Simulation summary

Task: estimate the r2SCAN+rVV10 result for the reaction HfCp(NMe2)3 → C11H22HfN3* + H* (by C-H scission; HfCp(NMe2)3 = (cyclopentadienyl)tris(dimethylamido)hafnium) at a full inhibitor layer of thiophene (bound by thiophene → C4H4S*; 2.7 per nm²) on bare W(110) (1.48 nm² cell).
Answer: Bader charge of the reacting W atom at the transition state 0.32 e, Bader charge of the reacting C atom at the transition state 0.53 e and Bader charge of the reacting H atom at the transition state -0.32 e

Q: What does ωB97M-V//r2SCAN+rVV10 give for the reaction Ru(chd)(CO)3 → Ru(chd)(CO)2* + CO (Ru(chd)(CO)3 = tricarbonyl(1,3-cyclohexadiene)ruthenium) at a full inhibitor layer of (dimethylamino)trimethylsilane (bound by SiMe3(NMe2) + H* → SiC3H9* + C2H7N; 2.8 per nm²), less one molecule per cell, on non-crystalline SiO2 with 4.1 surface OH groups per square nanometer (1.45 nm² surface unit cell) (remark: not checked against measurements; one patch of a glass that a learned potential made; the slab has a lower form)?
A: The ΔETS (vs. separated reactants) is 0.74 eV, the activation barrier from the adsorbed state is 1.50 eV and the ΔETS = ETS(with inhibitor) − ETS(without inhibitor), best site on each surface is 0.15 eV.

Task: estimate the CCSD(T)//ωB97X-D3(BJ) result for gaseous GaCl(OH)2 (name: chlorodihydroxogallium) (remark: not checked against measurements).
Answer: vertical ionization energy 12.08 eV, adiabatic IP 11.16 eV, EA (adiabatic) 1.02 eV and first VDE of the corresponding monoanion 2.51 eV

Task: estimate the r2SCAN result for an O atom (bonded to 1 In, 1 Ga and 1 Zn; 2.83 Å from the defect) at interstitial H (charge -1; as H on metal; nearest metals In at 1.7 Å, In at 3.0 Å, Ga at 3.2 Å, In at 3.3 Å and Zn at 3.6 Å) in low-density amorphous structure of InGaZnO4 at 4.75 grams per cubic centimetre (remark: such values missed their lab check; a learned potential made the glass; usually not the lowest form at this charge).
Answer: ¹⁷O NMR quadrupolar coupling parameter C_Q 5.93 MHz and η (EFG) 0.24

Task: estimate the r2SCAN+rVV10 result for GaCl3 on hydroxylated monoclinic HfO2(-111) with 2.3 terminal and 2.3 bridging OH per nm² (molecular adsorbate, areal density 0.76 nm⁻²).
Answer: deformation energy of the substrate 1.14 eV, distortion energy of the adsorbate, E_dist,ads 0.81 eV, interaction energy between the deformed adsorbate and the deformed surface -4.66 eV, nonlocal dispersion contribution to the adsorption energy -0.43 eV, ΔE_ZPE on adsorption 0.04 eV and highest harmonic ν̃ of the adsorbate 412 cm^-1

Task: estimate the HSE06 result for oxygen vacancy with 2 incorporated fluorine atoms near the interface of amorphous HfO2 on amorphous In3GaZn2O8 (0.5 Å into the a-In3GaZn2O8 from interface 1) (remark: one site in one model; a lower structure may be missing; not checked against measurements).
Answer: passivation energy gain relative to 2 free F atoms (positive = bound), for the Fermi level at EV in a-In3GaZn2O8 6.01 eV and EB (positive = exothermic binding) from 2 atomic F, midgap EF in a-In3GaZn2O8 8.27 eV

Task: estimate the transition-state theory on HSE06-D3(BJ)//r2SCAN+rVV10 result for the reaction AsH2C(CH3)3(g) → AsHC(CH3)3* + H* (dissociative adsorption) at neighbouring atoms of two dimers in one row (bare Si and bare Si) on bare Si(001)-2×1 surface (surface cell area 2.36 nm²) (remark: r2SCAN+rVV10 missed its lab check on barriers; the path was followed in a higher electronic state).
Answer: log10[k(400 °C)/s⁻¹], starting from the adsorbed state 10.4, log10[k(600 °C)/s⁻¹], starting from the adsorbed state 11.0, log10[k(800 °C)/s⁻¹], starting from the adsorbed state 11.3 and log10[k(1000 °C)/s⁻¹], starting from the adsorbed state 11.6

Q: What does scalar-relativistic r2SCAN give for a single gas-phase pair of neutral B and Sr atoms (lowest state identified, atoms colliding head-on, vs. initial relative kinetic energy) (remark: not checked against measurements)?
A: The distance of closest approach r0 at E = 1000 eV is 0.3718 Å and the distance of closest approach r0 at E = 3000 eV is 0.2242 Å.

Q: What does r2SCAN+rVV10 give for a Pca2_1 ZrO2 (110) slab in vacuum (8 cation layers) (c-axis polarization, substitution of 2 F for one O on both sides of the slab (3 per side, cell area 37 Å²)) (remark: not checked against measurements; it may have no barrier to the lower form; only metastable)?
A: The surface stress fxx (x along the 5.08 Å cell edge, tensile > 0) is -0.61 N/m, the τ⊥ (surface stress normal to the 5.08 Å cell edge, tension positive) is -2.02 N/m and the magnitude of the shear component of the surface stress along the 5.08 Å axis is 0.23 N/m.

Task: estimate the a collision-limit estimate on ωB97M(2)//PBE0-D3(BJ) result for the gas-phase reaction CBr → C + Br (remark: not checked against measurements).
Answer: upper bound on log10(k∞/s⁻¹) at 200 °C -20.3, upper bound on log10(k∞/s⁻¹) at 300 °C -14.1 and upper bound on log10(k∞/s⁻¹) at 400 °C -9.8

Q: What does ωB97M-V//ωB97X-D3(BJ) give for the gas-phase dissociation ZnMe(SiMe3)⁻ → ZnMe⁻ + SiMe3 (remark: not checked against measurements; the ion is at best metastable)?
A: The ΔE of dissociation at 0 K is 1.85 eV.

Task: estimate the r2SCAN+rVV10 result for NH3 adsorbed on GaN(10-10), with one OH on each top Ga and one H on each top N (coverage 1.01 per nm², intact) (remark: not checked against measurements).
Answer: adsorption energy, negative when adsorption is favourable -0.54 eV

Q: What does PBE0-D3(BJ)/SMD//B3LYP-D4 give for the Si–H oxidation reaction between Si(OH)2F-H and H2O2 in water (extra explicit H2O: 3, etchant: 1 mol/L, reaction type: multistep oxidation) (remark: this method missed its lab check; the change with temperature is unreliable)?
A: The log10(k_Eyring/s⁻¹) per bond at 80 °C with 1 mol/L etchant is -2.0.

Task: estimate the r2SCAN on r2SCAN+rVV10 geometries result for a surface Rh atom (bonded to H and 9 Rh, and to C of the adsorbate; 0.1 Å above the adsorbate-free surface's top heavy atom) beside reacted ZnEt2 (split into C2H5Zn (on Rh) and C2H5 (on Rh)) on bare Rh(111) (coverage 1.01 per nm²) (remark: other products may be lower).
Answer: Bader atomic charge q(Rh) in the electronic ground state 0.03 e and Bader charge on core-ionised Rh, counting the hole's positive charge -0.09 e

Task: estimate the r2SCAN ΔSCF on r2SCAN+rVV10 geometries result for a C atom (in CH3; bonded to 3 H, and to 3 Mo of the surface) of reacted AlMe2(OiPr) (split into C4H10AlO (on Mo) and CH3 (on Mo)) on adsorbate-free Mo (110) facet (coverage 0.89 × 10¹⁴ cm⁻²) (remark: its lab check passed, but had no case like this; other products may be lower).
Answer: C 1s XPS peak position on a Fermi-referenced binding-energy scale calibrated with one measured line 284.26 eV

Task: estimate the ωB97M-V//PBE0-D3(BJ) result for the gas-phase reaction Al(N(CH3)2)2(dmap) → Al(N(CH3)2)(dmap) + N(CH3)2 (dmap: 1-dimethylamino-2-propoxide) (remark: not checked against measurements).
Answer: 298 K enthalpy of reaction 410.6 kJ mol⁻¹

Task: estimate the HISS result for an O vacancy near the interface of the (001) face of monoclinic HfO2 on amorphous SiO2 (1.5 Å into the monoclinic HfO2 from interface 1, total charge +2, reaction: H in the O vacancy + H on a nearby anion → the vacancy + H2) (remark: one path at one site in one model; not checked against measurements).
Answer: ETS − EIS 1.83 eV, reverse reaction barrier 0.23 eV and ΔE_rxn 1.60 eV

Q: What does LAK + Boltzmann transport with a constant relaxation time give for WRh3 (No. 194) (geometry optimized at the r²SCAN level) (remark: the same calculation in r2SCAN missed its lab check on Hall coefficients for a constant mean free path)?
A: The ordinary Hall coefficient R0 at 295 K in a weak field parallel to a (negative for electron-like carriers) is 3.83 ×10⁻¹⁰ m³/C, the ordinary Hall resistivity per unit field ρH/B at 295 K for weak B along c (negative for electron-like conduction) is 9.85 ×10⁻¹⁰ m³/C and the direction-averaged initial slope dρ_H/dB of the ordinary Hall resistivity at 295 K (negative if electron-like) is 5.84 ×10⁻¹⁰ m³/C.

Task: estimate the ωB97M-V//PBE0-D3(BJ) result for the gas-phase reaction Ge(allyl)Cl3 → GeCl3 + allyl (remark: not checked against measurements).
Answer: BDE_298 258.5 kJ mol⁻¹, Gibbs free energy change of the reaction at 298 K and 1 bar 208 kJ mol⁻¹, Gibbs free energy change of the reaction at 500 K and 1 bar 172 kJ mol⁻¹ and Gibbs free energy change of the reaction at 700 K and 1 bar 136 kJ mol⁻¹

Task: estimate the r2SCAN-D4//ωB97X-D3(BJ) result for the gas-phase dissociative ionization e⁻ + SiEt(OMe)3 → Si(OMe)3⁺ + C2H5 + 2 e⁻ (remark: not checked against measurements).
Answer: 0 K thermochemical limit for the reaction 9.80 eV

Task: estimate the RPBE//rev-vdW-DF2 result for an adlayer of iPr-dad on Co/Si-terminated CoSi(100) (1.56 nm² cell, iPr-dad: 1,4-diisopropyl-1,4-diazabutadiene) (remark: not checked against measurements).
Answer: E_ads per adsorbate at 0.6 nm⁻² (average, negative = bound) -0.52 eV, E_ads per adsorbate at 1.3 nm⁻² (average, negative = bound) -0.23 eV, E_ads per adsorbate at 1.9 nm⁻² (average, negative = bound) 0.28 eV and E_ads per adsorbate at 2.6 nm⁻² (average, negative = bound) 1.01 eV

Task: estimate the PBEsol on r2SCAN geometries result for the model's only Hf atom bonded to four O and one Ta in the monoclinic HfO2(001) in a stack of TaC(001)/monoclinic HfO2(001)/TaC(001) (remark: atoms' shifts narrowly missed their lab check; one small model of the interface; the shift's zero is unsure by a few tenths of an eV; the frozen core made Hf's shifts 21% too large in test molecules).
Answer: initial-state Hf 4f binding-energy shift (relative to the mean line 3 to 5.5 Å from the metal in the monoclinic HfO2(001)) -0.39 eV

Q: What does DD-r2SCAN give for substitutional Y on the Si site (Y_Si) in β-trisilicon tetranitride (No. 176) (μ_tot(q = -2) = 1 μB, μ_tot(q = -3) = 0 μB, q = -2 in a metastable atomic configuration) (remark: one charge is never the lowest (negative U); such values missed their lab check)?
A: The lattice relaxation energy in charge state -2, starting from the relaxed structure of charge state -3 is 2.01 eV, the Huang–Rhys S of the final charge state -2 after a vertical transition at the geometry of charge state -3 is 45, the effective phonon energy at charge -2, -2/-3 configuration coordinate is 42 meV, the lattice relaxation energy in charge state -3, starting from the relaxed structure of charge state -2 is 1.82 eV, the Huang–Rhys S of the final charge state -3 after a vertical transition at the geometry of charge state -2 is 44 and the effective phonon energy at charge -3, -2/-3 configuration coordinate is 39 meV.

Q: What does r2SCAN+rVV10 give for a lone Ru ad-atom on Ir(100)?
A: The shortest interatomic distance to Ir at the top of the lowest hopping barrier is 2.36 Å, the saddle-point height over the outermost atom of the clean surface, lowest-energy hopping path is 1.88 Å, the net atomic charge from Bader analysis at the saddle of the easiest hop is 0.34 e and the magnitude of the adatom's Hirshfeld spin moment at the transition state of the lowest-barrier hop is 2.36 Bohr magnetons.